Task: estimate the r²SCAN+rVV10 result for 1L ZrSe2 supported on TaN (100).
Answer: unrelaxed W_sep 1.644 J/m^2, height of the monolayer above the substrate surface 2.661 angstrom, contact work function 3.151 eV and vacuum level shift on adding the 2D layer 1.836 eV

Q: What does r²SCAN+rVV10 give for the cubic CoSi (100)/cubic SnF3 (100) interface (remark: this method failed a lab check: work of separation)?
A: The interface separation energy is 0.52 J/m^2.

Q: What does r²SCAN+rVV10 give for the body-centered cubic Mo (110)/tetragonal CuGaS2 (101) interface (remark: this method failed a lab check: work of separation)?
A: The interface separation energy is 2.30 J/m^2.

Q: What does r²SCAN+rVV10 with HSE06 band edges give for P-3m1 SnS2(0001) on P-6m2 GaSe(0001)?
A: The valence band step from GaSe to SnS2 is -1.71 eV and the conduction band step from GaSe to SnS2 is -1.21 eV.

Task: estimate the r²SCAN with HSE06 band edges result for Mo3Pt on amorphous HfSiO4 (remark: a learned potential made the glass; doubtful).
Answer: hole Schottky barrier 4.41 eV

Q: What does r²SCAN give for 4H-SiC covered by a-Hf0.7Si0.3O1.45N0.36 (remark: a learned potential made the glass)?
A: The dielectric layer mass density is 7.273 g/cm³ and the high-frequency dielectric constant of the insulator is 4.013.

Task: estimate the r²SCAN+rVV10 result for Mo (110) on top of N-terminated tungsten carbide-type TaN (10−12).
Answer: work of interfacial separation per unit area 3.71 J/m^2, adhesion energy Wad (capped at twice the metal's surface energy) 3.71 J/m^2, Young's contact angle 84 degrees and interfacial spacing d 1.37 angstrom

Task: estimate the r²SCAN with HSE06 band edges result for Cr3Mn on amorphous SiO2 (remark: a learned potential made the glass; doubtful).
Answer: hole Schottky barrier 5.30 eV

Task: estimate the r²SCAN+rVV10 with HSE06 band edges result for PbI2 on Mo0.25W0.75S2 (remark: this method failed a lab check: barrier for holes).
Answer: valence band step from PbI2 to Mo0.25W0.75S2 0.831 eV

Q: What does r²SCAN+rVV10 with HSE06 band edges give for a hexagonal Zr5Al3C (10-10) contact on monoclinic Pb2O3 (10-1) (remark: this method failed a lab check: a barrier's change between two metals on one substrate)?
A: The electron Schottky barrier is 0.04 eV and the hole Schottky barrier is 1.95 eV.

Q: What does r²SCAN+rVV10 with HSE06 band edges give for tetragonal WO3 (001)/rhombohedral NaN3 (01-12)?
A: The valence band step from NaN3 to WO3 is -0.90 eV and the conduction band step from NaN3 to WO3 is -4.47 eV.

Task: estimate the r²SCAN+rVV10 with HSE06 band edges result for a bilayer with MoSTe on top of MoTe2.
Answer: conduction band step from MoTe2 to MoSTe 0.413 eV

Task: estimate the r²SCAN+rVV10 with HSE06 band edges result for tetragonal ZnGeAs2 (110)/tetragonal ZnGeP2 (110) (remark: not checked against measurements).
Answer: valence band step from ZnGeP2 to ZnGeAs2 0.51 eV and conduction band step from ZnGeP2 to ZnGeAs2 -0.34 eV

Task: estimate the r²SCAN+rVV10 with HSE06 band edges result for cubic ZrO2 (111)/wurtz-stannite Cu2MgSiSe4 (110).
Answer: valence band step from Cu2MgSiSe4 to ZrO2 -2.68 eV and conduction band step from Cu2MgSiSe4 to ZrO2 0.19 eV

Q: What does HSE06 + spin-orbit coupling give for the AlxGa1−xSb (x = 0.75)/InxGa1−xSb (x = 0.25) interface grown on InAs(001)?
A: The conduction band step from Al0.75Ga0.25Sb to In0.25Ga0.75Sb is -0.498 eV, the valence band step from In0.25Ga0.75Sb to Al0.75Ga0.25Sb is -0.404 eV, the calculated bandgap of Al0.75Ga0.25Sb is 1.313 eV and the calculated bandgap of In0.25Ga0.75Sb is 0.411 eV.

Q: What does r²SCAN+rVV10 give for the orthorhombic YF3 (010)/β-SiB3 (010) interface?
A: The interface separation energy is 0.50 J/m^2, the shortest interatomic distance across the interface is 1.91 angstrom and the interface dipole Δ is -0.81 eV.